When Cs adatom on free-standing 1L 1H-MoTe2 with one V_Mo point defect is calculated with HSE06+rVV10 on r2SCAN+rVV10 geometries (remark: not checked against measurements; assumes that the spin changes freely), the cross-layer diffusion barrier starting at the landing site is 3.52 eV.
We ran r2SCAN+rVV10 on single Ga atom on unsupported graphene with a six-carbon hole (one ring) functionalized with F, one per rim atom on all 6 rim atoms (remark: not checked against measurements; a trap on the path costs more to leave) and found that its cross-layer diffusion barrier starting at the landing site is 0.43 eV.
When one Pb atom on suspended single-layer 1H-MoSe2 with a vacancy cluster of one Mo plus three nearest-neighbour Se atoms, cut from the top face is calculated with RPBE on r2SCAN+rVV10 geometries (remark: not checked against measurements; assumes that the spin changes freely; leaving the opening costs more), the through-layer migration barrier for an atom landing on the upper face, relative to its landing site is 0.95 eV and the activation energy for passing through the sheet from below, starting from the landing site is 0.94 eV.
We ran r2SCAN+rVV10 on a single H atom on free-standing monolayer 1H-WSe2 with two Se vacancies, one per face, as close together as possible (remark: r2SCAN+rVV10 missed the one such barrier measured; only between two bound sites, not for getting free) and found that its barrier height for translocation through the sheet starting from where it lands is 0.50 eV.